Computed values

reaction Rh(acac)* + H* → Rh* + Hacac* on Rh(111), Hacac: acetylacetone (enol), acac: acetylacetonate | r2SCAN+rVV10//rev-vdW-DF2 (remark: the same calculation in rev-vdW-DF2 missed its lab check; the saddle is only one stage's, and another may be higher; DFT didn't follow the whole path; the slab's lower magnetic state isn't used) | activation barrier with respect to the separately adsorbed reactants 1.26 eV
the reaction CH3OH* + Br* → CH3O* + HBr* on Mo(111) | optB88-vdW//rev-vdW-DF2 (remark: the same calculation in rev-vdW-DF2 missed its lab check) | activation barrier with respect to the separately adsorbed reactants 1.46 eV
Langmuir–Hinshelwood step acac(a) + CH3OH(a) → Hacac(a) + CH3O(a) over Ru(10-15), Hacac: acetylacetone (enol), acac: acetylacetonate | r2SCAN+rVV10//rev-vdW-DF2 (remark: the same calculation in rev-vdW-DF2 missed its lab check; a lower minimum lies just before the saddle) | activation barrier with respect to the separately adsorbed reactants 0.35 eV
the reaction Ir(acac)(CO)2* + O* → Ir(CH3C(O)CC(CH3)O)(CO)2* + OH* on Ir(111) precovered with 7.4 O per nm², 1.61 nm² cell, acac: acetylacetonate | RPBE//rev-vdW-DF2 | activation barrier with respect to the separately adsorbed reactants 2.42 eV
the reaction Al(N(CH3)2)2* + ScI3* → Al(N(CH3)2)2I* + ScI2* on Al/Sc-terminated Al3Sc(111) | optB88-vdW//rev-vdW-DF2 (remark: the same calculation in rev-vdW-DF2 missed its lab check) | activation barrier with respect to the separately adsorbed reactants 0.92 eV